Computed values

When a sheet of HfO2 (P-3m1) (2 layers) is calculated with LDA, the calculated E$_g$^dir is 5.054 eV. Experiment gives bulk HfO2 (phase not stated) a smallest direct gap of 5.9 eV.
When a neutral aluminum monovacancy (site 1 of 4) in Al$_2$Ga$_3$InP$_2$As$_4$ (P1) (calculated in a cell of 24 atoms) is calculated with PBE+D4 (remark: doubtful), the net spin magnetisation per cell is 0.499 μ_B and the maximum site-projected spin moment is 0.065 μ_B.